DFT results

r2SCAN+D3(BJ) run on C6H4BClF3PO2 [C2/c, #15] finished: average distance from the P site to its 2 nearest neighbors = 1.727 Å